When Sc3Fe7B2 (R-3m) is calculated with PBEsol+DMFT at 600 K with a fixed double counting, the percentage of magnetic-ion-derived states at the poorer edge of the DMFT gap E_g, reported as 0 if E_g is zero or set by a wide band is 0.00 % and the average long-lived magnetic moment of the Fe atoms from DMFT is 1.02 μ_B.
When LiCaAs (Pnma) is calculated with HSE, the computed VBM–CBM gap is 1.83 eV.
We ran DD-RSH-CAM on wurtzite BP (P63mc) and found that its computed DD-RSH-CAM direct–fundamental gap difference E_g,dir − E_g is 1.93 eV.
When Sc3Au4Zn2 (I4/mmm) is calculated with r²SCAN, the B_0 is 116 GPa.
We ran r²SCAN on Ba(BF4)F (Pmn21) and found that its formation enthalpy is -3.65 eV/atom.
We ran r²SCAN on YCo2Ga3 (Cmcm) and found that its magnetic moment per atom is 0.00 μB per atom.
When the (210) surface of Heusler Co2TiAl (Fm-3m) is calculated with r²SCAN, the E_vac − E_F is 4.09 eV.
When defect chalcopyrite ZnGa2Te4 (I-4) is calculated with r²SCAN, the magnetic moment per atom is 0.00 μB per atom.
When CaMnF5 (C2/c) is calculated with the RPA on the spins' coupling (on r2SCAN+U's orbitals), the RPA energy difference ΔE = E(AFM) − E(FM) is -19 meV per magnetic atom and the exchange coupling J through a single anion (RPA) is -9.7 meV.
We ran r2SCAN+rVV10 on K3TeCl (P21/m) and found that its magnetic moment per atom is 0.00 μB per atom.
We ran r²SCAN on NbFeB (Cmcm) and found that its calculated density is 7.63 g/cm³, its energy relative to competing phases is 53 meV/atom, its cohesive energy is 6.26 eV/atom and its Fermi-level density of states is 0.29 per eV per atom.
We ran r²SCAN on Ba(ClO3)2 (Fdd2) and found that its calculated density is 3.31 g/cm³, its energy relative to competing phases is 131 meV/atom and its cohesive energy is 3.28 eV/atom.